DFT results

an AlAg2Y(110) slab (Fm-3m) (film thickness 4.8 Å) was studied in DFT (LDA), where its DOS within ~0.2 eV of EF equals 0.675 states/eV per atom.
Within DFT-HSE06, a RuWNbTa(110) slab (F-43m) (film thickness 6.7 Å) (remark: doubtful) is found to have a DOS within ~0.2 eV of EF of 0.648 states/eV per atom.
Within DFT (LDA), a two-dimensional crystal of Sn3Ti2SSe9 (Cm) (2-layer) is found to have a DOS within ~0.2 eV of EF of 0.253 states/eV per atom.
a PtIr2Fe(100) slab (I-4m2) (film thickness 3.8 Å) was studied in DFT-PBEsol, where its DOS within ~0.2 eV of EF equals 1.148 states/eV per atom, its spin polarisation near the Fermi level equals -8.74 % and its maximum site-projected spin moment equals 3.083 μ_B.
a Zr3Hf2C5(100) slab (C2/m) (film thickness 4.7 Å) was studied in DFT-HSE06, where its DOS within ~0.2 eV of EF equals 0.674 states/eV per atom.
Within r²SCAN+rVV10, an AlCo3Ti2(100) slab (Cmmm) (film thickness 4.1 Å) (remark: doubtful) is found to have a DOS within ~0.2 eV of EF of 0.804 states/eV per atom, a spin polarisation near the Fermi level of -17.09 % and a maximum site-projected spin moment of 1.219 μ_B.
Within SCAN+rVV10, a RhNb2(100) slab (I4/mcm) (film thickness 12.4 Å) is found to have a DOS within ~0.2 eV of EF of 1.052 states/eV per atom.
GeSb2Se2Te2 (R-3m) was studied in DFT-PBEsol, where its DOS within ~0.2 eV of EF equals 0.118 states/eV per atom.
Within DFT-r2SCAN, Sn2Ag2Mg2Sr (R-3m) is found to have a DOS within ~0.2 eV of EF of 0.220 states/eV per atom.
Within HSE06+D3(BJ), a two-dimensional crystal of In2Sb2Se3Te3 (P1) (layer number N = 1) is found to have a DOS within ~0.2 eV of EF of 0.269 states/eV per atom.
an AgPd3(111) slab (Pm-3m) (film thickness 4.5 Å) was studied in rMS-RPBEl (remark: doubtful), where its DOS within ~0.2 eV of EF equals 1.259 states/eV per atom.
Within r²SCAN+D4, an In5P3As2(11-20) slab (R-3m) (film thickness 3.9 Å) is found to have a DOS within ~0.2 eV of EF of 0.220 states/eV per atom.
Within HSE12, a Mo4NbTa2Ti(11-20) slab (R-3m) (film thickness 4.5 Å) is found to have a DOS within ~0.2 eV of EF of 0.874 states/eV per atom.
Within DFT (LDA), a (10-10) film of BaSr2Au6 (about 7 Å thick ({11-20} on the underlying hexagonal axes)) is found to have a DOS within ~0.2 eV of EF of 0.268 states/eV per atom.
The (001) surface of Y3AlSe2 (Immm) (12.7 Å film) was studied in DFT-HSE06, where its DOS within ~0.2 eV of EF equals 0.141 states/eV per atom.
an AlZn8Pt6(0001) slab (R-3) (film thickness 10.3 Å) was studied in DFT (LDA), where its DOS within ~0.2 eV of EF equals 0.382 states/eV per atom.
The (100) surface of IrAl3 (Pnma) (10.6 Å film) was studied in DFT-PBEsol, where its DOS within ~0.2 eV of EF equals 0.470 states/eV per atom.
A (100)-oriented slab of CuAgW (about 11 Å thick, with gold in place of the outermost silver) was studied in AM05, where its DOS within ~0.2 eV of EF equals 0.615 states/eV per atom.
Within DFT-PBEsol, the (11-20) surface of NbAuAl (P63/mmc) (8.8 Å film) is found to have a DOS within ~0.2 eV of EF of 0.738 states/eV per atom.
a Pd2Nb(110) slab (I4/mmm) (film thickness 9.4 Å) was studied in SCAN+rVV10, where its DOS within ~0.2 eV of EF equals 0.650 states/eV per atom.
Within DFT-HSE06, a GaPt3(101) slab (I4/mcm) (film thickness 6.7 Å) is found to have a DOS within ~0.2 eV of EF of 0.533 states/eV per atom.
Within v2-sregTM, an Al12Si(001) slab (Im-3) (film thickness 11.4 Å) is found to have a DOS within ~0.2 eV of EF of 0.408 states/eV per atom.
Within DFT-PBEsol, an AlAg5(10-10) slab (P-62m) (film thickness 12.8 Å) (remark: doubtful) is found to have a DOS within ~0.2 eV of EF of 0.367 states/eV per atom.
Within HSEsol+SOC, a MoW2TaN4(11-20) slab (P-6m2) (film thickness 7.1 Å) is found to have a DOS within ~0.2 eV of EF of 0.363 states/eV per atom.
The (10-10) surface of ZrOsAs (P-62m) (5.7 Å film) was studied in rev-vdW-DF2, where its DOS within ~0.2 eV of EF equals 0.686 states/eV per atom.
Within DFT-r2SCAN, the (100) surface of SrMg2Ag4 (I4/mmm) (7.2 Å film) (remark: doubtful) is found to have a DOS within ~0.2 eV of EF of 0.444 states/eV per atom.
Within MVS, an Ir2Ca3B(110) slab (C2/c) (film thickness 12.2 Å) is found to have a DOS within ~0.2 eV of EF of 0.383 states/eV per atom.
Within DFT-r2SCAN, a ZnRhCa(010) slab (Pnma) (film thickness 13.1 Å) is found to have a DOS within ~0.2 eV of EF of 0.408 states/eV per atom.
Within DFT-HSE06, a (001)-oriented slab of Al3Ga2Zr (thickness t ≈ 12 Å (ordered-cell indices), Zn substitution at the outermost Al sites) is found to have a DOS within ~0.2 eV of EF of 0.287 states/eV per atom.
Within DFT-PBEsol, a Co4LaCaGe4(101) slab (P4/mmm) (film thickness 7.4 Å) is found to have a DOS within ~0.2 eV of EF of 0.662 states/eV per atom.
Within HISS, a Ga2AgPt2(100) slab (P4/mbm) (film thickness 11.1 Å) is found to have a DOS within ~0.2 eV of EF of 0.244 states/eV per atom.
A (110)-oriented slab of GaPdBa (around 10 Å in thickness, indices relative to the ordered structure's axes) was studied in DFT-r2SCAN, where its DOS within ~0.2 eV of EF equals 0.628 states/eV per atom.